Simulation summary

At the DFT-r2SCAN level, Sc₂HfS₄ [Cmmm] shows a shear modulus G of 55 GPa and a modulus of elasticity in tension of 134 GPa.